Calculated properties

Compound; Space group; Functional; Remark; Result
MoSTe; P6_3mc; rev-vdW-DF2; -; "single-crystal elastic constant C33 60.69 GPa; single-crystal elastic constant C44 21.29 GPa; ν_H 0.206"
Cu2ZnTiS4; I-4; r²SCAN; -; "single-crystal elastic constant C33 107.0 GPa; single-crystal elastic constant C44 31.79 GPa; ν_H 0.366; polycrystalline longitudinal sound velocity 5.363 km s⁻¹; shear sound speed (polycrystalline) 2.465 km s⁻¹; θ_D from elastic constants 310.8 K"
Pt5Cu3; P4/mmm; r²SCAN; -; "single-crystal elastic constant C33 256.7 GPa; single-crystal elastic constant C44 86.86 GPa; ν_H 0.367; polycrystalline longitudinal sound velocity 4.270 km s⁻¹; shear sound speed (polycrystalline) 1.960 km s⁻¹; θ_D from elastic constants 273.3 K"
Li3NbO8; I-42m; PBEsol; -; "single-crystal elastic constant C33 67.86 GPa; single-crystal elastic constant C44 16.18 GPa; ν_H 0.272; polycrystalline longitudinal sound velocity 5.390 km s⁻¹; shear sound speed (polycrystalline) 3.015 km s⁻¹; θ_D from elastic constants 456.0 K"
KLuTe4; P4/nbm; r²SCAN; -; "single-crystal elastic constant C33 36.69 GPa; single-crystal elastic constant C44 12.12 GPa; ν_H 0.246; polycrystalline longitudinal sound velocity 3.018 km s⁻¹; shear sound speed (polycrystalline) 1.753 km s⁻¹; θ_D from elastic constants 179.4 K"
Zr3PtNiAgAl3; P-6; r²SCAN; -; "single-crystal elastic constant C33 174.0 GPa; single-crystal elastic constant C44 92.53 GPa; ν_H 0.318; polycrystalline longitudinal sound velocity 5.398 km s⁻¹; shear sound speed (polycrystalline) 2.786 km s⁻¹; θ_D from elastic constants 358.2 K"
TiOF2; P4/mmm; r²SCAN; doubtful: two programs disagree under PBEsol; single-crystal elastic constant C33 535.7 GPa
AsInS2; R3m; PBEsol; -; "single-crystal elastic constant C33 42.12 GPa; single-crystal elastic constant C44 14.46 GPa; ν_H 0.265; polycrystalline longitudinal sound velocity 3.563 km s⁻¹; shear sound speed (polycrystalline) 2.015 km s⁻¹; θ_D from elastic constants 239.1 K"
Mo2CrNbN4; P-3m1; HSE06; -; "single-crystal elastic constant C33 781.5 GPa; single-crystal elastic constant C44 239.2 GPa; ν_H 0.217; polycrystalline longitudinal sound velocity 8.820 km s⁻¹; shear sound speed (polycrystalline) 5.301 km s⁻¹; θ_D from elastic constants 821.2 K"
Nb3Al2Mo4; P-3m1; r²SCAN; -; "single-crystal elastic constant C33 332.4 GPa; single-crystal elastic constant C44 65.73 GPa; ν_H 0.334; polycrystalline longitudinal sound velocity 5.950 km s⁻¹; shear sound speed (polycrystalline) 2.974 km s⁻¹; θ_D from elastic constants 391.2 K"
Ta2W2Ir; I4/mmm; PBEsol; -; "single-crystal elastic constant C33 414.4 GPa; single-crystal elastic constant C44 97.83 GPa; ν_H 0.370"
WPt3; R-3m; HISS; -; "single-crystal elastic constant C33 489.9 GPa; single-crystal elastic constant C44 74.06 GPa; ν_H 0.430; polycrystalline longitudinal sound velocity 4.109 km s⁻¹; shear sound speed (polycrystalline) 1.442 km s⁻¹; θ_D from elastic constants 197.5 K"